Simulation summary

Crystal	Symmetry	Method	Computed band gap [eV]
monoclinic Sb₂SiSe₅	P2₁/c	r2SCAN+rVV10	0.68
hexagonal Ru₂FeRe₃B₆	P6̄m2	DFT (r2SCAN)	0.00
cubic AlSiAsTe	F4̄3m	hybrid DFT (HSE06)	2.38
ZrSnO3	Pca21	r2SCAN+rVV10	2.00
cubic NiBi₁₂O₂₀	I23	hybrid DFT (HSE06)	0.92
triclinic NpNaKO₃	P1̄	DFT (r2SCAN)	1.21
tetragonal CuIr₆Ta₇	P4/mmm	DFT (r2SCAN)	0.00
epsilon1-Cu3Ge	Pmmn	DFT (r2SCAN)	0.00
CaFe2O4-type TiCrNaO₄	-	r2SCAN+U	1.56
monoclinic AlIn₂	P2₁/c	DFT (r2SCAN)	0.00
orthorhombic Mo₂NiO₆	Pbcn	hybrid DFT (HSE06)	1.33
Cu3AlP2	I-42d	r2SCAN+rVV10	0.46